According to DFT-r2SCAN, Y4PdAg3 (space group P4/mmm, no. 123) has a ħω_p (intraband, unscreened) of 5.07 eV, a smallest principal value of unscreened ħω_p of 4.93 eV, an energy of the lowest plasmon mode of 11.39 eV, a Q_LSP (−ε′/ε″) at 633 nm of 0.67, a solar absorptance αs (opaque) of 38 % and a visible light transmittance of a 10 nm film of 54 %. At the DFT-r2SCAN level, Sc4MgC2Sb (space group P-6m2, no. 187) shows a ħω_p (intraband, unscreened) of 3.17 eV, a smallest principal value of unscreened ħω_p of 0.65 eV, an energy of the lowest plasmon mode of 13.08 eV, a solar absorptance αs (opaque) of 45 %, a visible light transmittance of a 10 nm film of 38 % and a spectral width of the hyperbolic regime of 0.00 eV.